Calculated properties

When UCo4Sn (F-43m, no. 216) (+1.5% [111] uniaxial strain) is calculated with PBEsol+SOC, the electronic density of states near the Fermi level (within about 0.2 eV) is 1.241 states/eV per atom, the E(ε) − E(0) is 1.909 meV per atom and the longitudinal stress in uniaxial tension (+) or compression (−) is 2.938 GPa. When Nb2TiMo (P4/mmm, no. 123) is calculated with v2-sregTM, the electronic density of states near the Fermi level (within about 0.2 eV) is 1.339 states/eV per atom and the average Fermi velocity is 3.832 10⁵ m/s. When V2TaC2 (C2/c, no. 15) (in the unit cell of Zr2TaC2) is calculated with AM05, the electronic density of states near the Fermi level (within about 0.2 eV) is 0.758 states/eV per atom, the degree of spin polarisation around E_F is 23.90 % and the largest local magnetic moment (spin contribution) is 0.749 μB. When Cd3SnSSe3 (Cm, no. 8) is calculated with PBEsol, the electronic density of states near the Fermi level (within about 0.2 eV) is 0.104 states/eV per atom. We ran TM on VHf2SeS5 (Cm, no. 8) (at p = 3 GPa) and found that its electronic density of states near the Fermi level (within about 0.2 eV) is 0.411 states/eV per atom, its degree of spin polarisation around E_F is 90.83 % and its largest local magnetic moment (spin contribution) is 1.174 μB. We ran PBEsol on Ba2Cu3Se2Te2 (I4/mmm) (on the lattice of Ba2Ag3Se2Te2) and found that its electronic density of states near the Fermi level (within about 0.2 eV) is 0.272 states/eV per atom. We ran PBEsol on CaLi (Pm-3m, no. 221) and found that its electronic density of states near the Fermi level (within about 0.2 eV) is 0.940 states/eV per atom, its average Fermi velocity is 5.257 10⁵ m/s, its G_H is 9.03 GPa, its E_VRH is 23.04 GPa, its elastic modulus C11 is 24.36 GPa and its elastic modulus C12 is 13.49 GPa. We ran HSE06 on BaCa2Cd (Cmcm, no. 63) and found that its electronic density of states near the Fermi level (within about 0.2 eV) is 0.958 states/eV per atom, its G_H is 8.04 GPa, its E_VRH is 20.84 GPa, its VRH Poisson's ratio is 0.296, its aggregate compressional wave velocity V_P is 2.939 km s⁻¹ and its aggregate shear-wave velocity V_S is 1.581 km s⁻¹.